Calculated properties

Within PET-OMAD-S (machine-learned potential), Mg5STe4 [No. 44] is found to have a volume of 30.8 Å³/atom.

Pb2CdO2Cl2 [C2/m] was studied in optPBE-vdW, where its formation energy equals -1.39 eV/atom.

Within vdW-DF2, Ti4Co3Cu [No. 47] (+3% [100]/[010] shear strain) is found to have a density of states within about 0.2 eV of the Fermi level of 1.002 states/eV per atom, a spin polarisation near the Fermi level of 34.39 % and a largest spin moment on one atom of 0.822 μB.

LiLaNBr [R3m] was studied in HSE06 (remark: doubtful: it includes the strain energy of another functional's geometry), where its formation energy equals -1.52 eV/atom.

MgCdSSe [No. 25] was studied in PBEsol, where its formation energy equals -0.94 eV/atom.

Hg5Zn2Te7 [No. 119] was studied in PET-OMat-S (machine-learned potential), where its elastic constant C44 equals 22.39 GPa, its Poisson's ratio (Hill average) equals 0.304, its longitudinal speed of sound in a polycrystal equals 2.838 km/s, its transverse speed of sound in a polycrystal equals 1.506 km/s and its elastic Debye temperature equals 153.6 K.

Measurements on Li2O (Fm-3m) find a formation enthalpy of -594 kJ/mol (298 K). Within PBEsol+D3(BJ), Li2O [No. 136] is found to have a formation energy of -1.95 eV/atom.

Cd2Sn2P3Sb [No. 5] was studied in PET-OMAD-S (machine-learned potential), where its volume equals 27.0 Å³/atom.

LaMo2Si2C [No. 123] (+1.6% uniaxial strain parallel to [110]) was studied in PBEsol (remark: without LO-TO splitting), where its highest zone-center phonon equals 537 cm-1.

BaSiS3 [C2/m] was studied in PBEsol (remark: without LO-TO splitting), where its highest zone-center phonon equals 579 cm-1.

Within SevenNet-l3i5 (machine-learned potential), MoPd4 [No. 87] is found to have a lowest optical phonon at the zone centre (negative if imaginary) of 109.3 cm⁻¹.

Within r2SCAN-L, ScNbAl4 [No. 216] is found to have a formation energy of -0.47 eV/atom.